DFT-r2SCAN run on a-InGaZnO (In:Ga:Zn = 1:1:4), O atom (bonded to 1 Ga and 3 Zn; 3.87 Å from the defect) at interstitial H (charge -1; as H on metal; nearest metals Zn at 1.6 Å, Zn at 1.7 Å, Zn at 2.9 Å, Ga at 3.2 Å and In at 3.5 Å) (remark: such values missed their lab check; a learned potential made the glass; usually not the lowest form at this charge; includes a lasting rearrangement of the glass) finished: nuclear quadrupole coupling constant C_Q of ¹⁷O = -2.34 MHz, EFG asymmetry parameter η = 0.60
transition-state theory on rev-vdW-DF2//r2SCAN+rVV10 run on amorphous SiO2 with 4.1 F per nm², Mo(CO)6 adsorbed, 1.45 nm² cell, gas at 10 Pa (remark: not checked against measurements; one patch of a glass that a learned potential made; the slab has a lower form) finished: log10 of the fractional coverage of physisorbed or chemisorbed intact molecules in equilibrium with the gas at 250 °C, not counting reactions = -9.2
rev-vdW-DF2 with HSE06 band edges run on Al3 N4 Y1 (Cm), ruthenium atom occupying an yttrium lattice site, atomically ordered alloy, each species in equilibrium with its pure elemental phase (remark: not checked against measurements) finished: formation energy (EF = Eg/2) = 4.12 eV, ground-state defect charge for EF − EV = Eg/2 = 1 e
rev-vdW-DF2 run on NF2 adsorbed on the clean Cu(111) surface, 1.14 intact molecules per nm² finished: min. d(N–Cu), adsorbate N to surface Cu = 1.97 Å
r2SCAN-D4//ωB97X-D3(BJ) run on gas-phase dissociation Ta(SiMe3)F4 → Ta(SiMe3)F3 + F (remark: not checked against measurements) finished: bond dissociation energy (BDE) at 0 K = 6.21 eV
r2SCAN+rVV10//rev-vdW-DF2 run on dissociation of adsorbed CH3CH2CH2 into adsorbed CH3CH2CH and H on Ru(10-11) (remark: not checked against measurements) finished: reaction energy with each species adsorbed separately = -0.51 eV
harmonic transition-state theory on r2SCAN+rVV10//rev-vdW-DF2 run on Pt(CH2CHCH2)(CH2CHCH) dissociation into Pt(CH2CHCH2) and CH2CHCH on the Si-terminated (011) surface of PtSi (lattice axes b < a < c) (remark: the same calculation in rev-vdW-DF2 missed its lab check on barriers; the barrier may be far too high, as the path may not begin at the reactant's lowest pose; DFT didn't follow the whole path) finished: log10 of the rate constant of the forward reaction in s⁻¹ at 200 °C = 3.2, log10 of the rate constant of the forward reaction in s⁻¹ at 300 °C = 4.9, log10 of the rate constant of the forward reaction in s⁻¹ at 400 °C = 6.1, log₁₀(k_−1/s⁻¹), reverse step, per site with θ = 1 for each reacting adsorbate, T = 300 °C = 1.3
PBEsol on r2SCAN+rVV10 geometries run on freestanding (0001)-oriented film of wurtzite GaN (P63mc, 6 cation layers thick), without adsorbed species (remark: not checked against measurements; unsure, as the film's gap is nearly or fully closed in r2SCAN+rVV10; includes the effect of the field from its faces' net charge) finished: surface excess energy per unit area relative to the parent crystal, averaged over both sides = 3.084 J m-2, total energy minus that of bulk wurtzite (B4, P63mc) = 563.6 meV per cation